{"compound": "orthorhombic MnFe₈Pt₂Pd", "space_group": "Amm2", "method": "EV93", "remark": "not the ground state; doubtful: the cells may differ in a second way, such as a distortion that only some of them made, so their differences needn't come from the stated change", "N(E) within ~0.4 eV of EF [states/eV per atom]": 0.919}